Simulation summary

When CdHfO3 (No. 161) (R3-type order, 100% pairs of dissimilar atoms) is calculated with RPA@r2SCAN, the total energy with respect to the R-3-ordered phase is -13.04 meV atom⁻¹.
When AuF6Ni (No. 147) is calculated with r²SCAN (remark: doubtful), the total energy with respect to the R-3-ordered phase is 6.771 meV atom⁻¹.
When BiF6In (No. 147) is calculated with revPBE0 (remark: doubtful: it includes the strain energy of another functional's geometry), the total energy with respect to the R-3-ordered phase is 4.836 meV atom⁻¹.
When Ti3V3MoCo (R3) is calculated with MACE-MPA-0 (machine-learned potential), the total energy with respect to the R-3-ordered phase is 26.66 meV atom⁻¹.